Computed values

hexagonal LiBa$_{3}$Ir$_{2}$O$_{9}$ in P6$_{3}$/mmc, no. 194 by r2SCAN meta-GGA => formation energy -2.0 eV/atom
hexagonal Sc$_{2}$ZnN(20-21) slab in P6$_{3}$/mmc, no. 194 by r2SCAN meta-GGA => surface energy 1.2 J/m2
Sr2MnO4 in I4/mmm by r2SCAN+U => shear modulus 85 GPa, Young's modulus 212 GPa
trigonal BaBi$_{2}$O$_{6}$ in P-31m, no. 162 by r2SCAN meta-GGA => density 6.86 g/cm³, energy above competing phases -9 meV/atom, cohesive energy 4.10 eV/atom
hexagonal Ti$_{2}$CAs(20-21) slab in P6$_{3}$/mmc, no. 194 by r2SCAN meta-GGA => surface energy 1.7 J/m2
tetragonal LaPd$_{2}$GeSb in P4/nmm, no. 129 by r2SCAN+rVV10 => density 8.71 g/cm³, energy above competing phases -34 meV/atom, cohesive energy 4.96 eV/atom, states at Fermi level 0.38 per eV per atom
rhombohedral CdIn$_{4}$As$_{4}$Se in R3m, no. 160 by HSE06 hybrid DFT => calculated band gap 0.4 eV
Ta2MnFe3 in P63/mmc, (11-20) surface by r2SCAN meta-GGA => surface energy 2.8 J/m2
rhombohedral Zr$_{2}$Se$_{3}$(2-1-16) slab in R-3, no. 148 by r2SCAN meta-GGA => work function 3.9 eV
rosiaite-type CaSb$_{2}$O$_{6}$ by Boltzmann equation in r2SCAN+rVV10 => share of the lattice thermal conductivity that is tunnelling between modes at 300 K by the Boltzmann equation in r2SCAN 1.65 %, ratio of the best direction's lattice thermal conductivity to the worst's at 300 K by the Boltzmann equation in r2SCAN 2.60, lattice thermal conductivity in its worst direction at 300 K by the Boltzmann equation in r2SCAN 6.67 W/(m K), mean width of the phonons, as a share of their frequency, at 300 K by the Boltzmann equation in r2SCAN 0.84 %, mean lattice thermal conductivity in r2SCAN with dispersion forces at 300 K 13.8 W/(m K)
rhombohedral PuB$_{2}$C in R-3m, no. 166 by r2SCAN, quasi-harmonic to first order => mean linear thermal expansion at 300 K by r2SCAN 6.0 10⁻⁶/K, mean linear thermal expansion from 300 to 1000 K by r2SCAN 7.6 10⁻⁶/K, mean Grüneisen parameter at 300 K by r2SCAN 1.10, thermal pressure coefficient at 300 K by r2SCAN 2.68 MPa/K
orthorhombic ScSbTe$_{3}$ in Pnma, no. 62 by r2SCAN+D4 => bulk modulus 25 GPa